Computed values

We ran HSE06-D3(BJ)//r2SCAN+rVV10 with a ωB97M-V cluster correction on the etch step (*O)2(*S)SiF + HF(g) + HF(g) → (*O)2SiF2 + *SH + HF(g) (HF breaking the Si-S back bond, with a second HF as the proton's relay; S in place of one of the site's O neighbours) on hydroxylated α-cristobalite SiO2(101) (4.9 OH/nm², single silanols) (1.63 nm² cell) (remark: not checked against measurements) and found that its total adsorption energy of the two co-adsorbed reactants (negative for exothermic adsorption) is -1.08 eV, its ΔE_rxn with reactants and products at infinite separation is -0.11 eV, its ΔE (separated reactants → adsorbed products) is -0.33 eV and its desorption energy E_des of the volatile product is 0.22 eV.